Calculated properties

According to one-shot HSE06 on r2SCAN+rVV10 orbitals and geometries, an isolated slab with 5 metal-atom layers built from bulk ferroelectric Pca21 ZrO2 in the (111) orientation (polar axis c, with 2 H2O taken up on each face and 1 × (H⁺ taken off on the positive face and H⁺ added on the negative face) per 46 Å² cell) (remark: not checked against measurements) has a surface energy (mean of both faces, relative to the crystal and free H2O at 0 K) of 0.36 J/m2, an energy relative to the bulk monoclinic (P21/c) phase and free H2O at 0 K of 164.3 meV per cation, an energy of the crystal that it was cut from relative to the bulk monoclinic (P21/c) phase of 62.4 meV per cation and an energy change from the bare film (per cell, taking up H2O, negative if favorable) of -5.075 eV.
According to one-shot HSE06 on r2SCAN+rVV10 orbitals and geometries, an isolated slab with 5 metal-atom layers built from bulk P21/c HfO2 in the (111) orientation (bare) (remark: not checked against measurements) has a surface energy (mean of both faces) of 1.35 J/m2 and an energy relative to the bulk monoclinic (P21/c) phase of 409.7 meV per cation.
At the PBEsol on r2SCAN+rVV10 geometries level, a free-standing (100) film of 6 cation layers cut from polar orthorhombic (Pca21) Hf0.5Zr0.5O2 (polar axis c, Hf and Zr in alternate planes, 1×2 cell, bare) (remark: not checked against measurements) shows a surface energy (mean of both faces) of 1.54 J/m2, an energy relative to the bulk monoclinic (P21/c) phase of 464.8 meV per cation, an energy of the crystal that it was cut from relative to the bulk monoclinic (P21/c) phase of 55.2 meV per cation and a vacuum level at the polarization's positive face minus that at its negative face of -0.18 eV.